## monoclinic potassium cobalt manganese sulfide KCoMnS<sub>3</sub> (P2<sub>1</sub>/m, #11)
r2SCAN shifted to the HSE06 gap results
index of refraction at 589 nm for light polarized 49° from the c-axis: 1.87
n(589 nm) at 33° from the a axis: 2.35
refractive index along the b axis at 589 nm: 3.91

## trigonal sodium lead indium chloride NaPbInCl<sub>6</sub> (P-31c, #163)
r2SCAN+rVV10 shifted to the HSE06 gap results
RI at 589 nm (polarization ⊥ c): 1.94
RI at 589 nm (along c): 1.92

## monoclinic cesium thulium scandium telluride Cs<sub>3</sub>TmSc<sub>2</sub>Te<sub>6</sub> (C2/m, #12)
r2SCAN+rVV10 shifted to the HSE06 gap results
refractive index at 589 nm normal to the ab plane: 2.74
refractive index along the b axis at 589 nm: 3.11
refractive index n along [100] at λ = 589 nm: 3.11

## triclinic C<sub>10</sub>H<sub>18</sub>Cl<sub>4</sub>CuN<sub>4</sub> (P-1, #2)
r2SCAN+rVV10 shifted to the HSE06 gap results
index of refraction at 589 nm for light polarized 29° from the c-axis: 1.64
n(589 nm, E nearly ⊥ ac): 1.74
n(589 nm) at 34° from the a axis: 1.77

## monoclinic Mg<sub>3</sub>PN (P2<sub>1</sub>/m, #11)
r2SCAN shifted to the HSE06 gap results
n(589 nm) nearly ⊥ bc: 2.54
refractive index along the b axis at 589 nm: 2.63
index of refraction at 589 nm for light polarized 5° from the c-axis: 2.65

## orthorhombic rubidium silver neptunium selenide RbAgNpSe<sub>3</sub> (Cmcm, #63)
r2SCAN+rVV10 shifted to the HSE06 gap results
refractive index n along [100] at λ = 589 nm: 3.03
refractive index along the b axis at 589 nm: 2.57
RI at 589 nm (along c): 3.91

## orthorhombic strontium rhodium oxide SrRh<sub>2</sub>O<sub>4</sub> (Pmmn, #59)
r2SCAN shifted to the HSE06 gap results
refractive index n along [100] at λ = 589 nm: 2.48
refractive index along the b axis at 589 nm: 2.21
RI at 589 nm (along c): 2.49

## tetragonal VSnSbO<sub>6</sub> (P4<sub>2</sub>nm, #102)
r2SCAN+U shifted to the HSE06 gap results
RI at 589 nm (polarization ⊥ c): 2.03
RI at 589 nm (along c): 2.15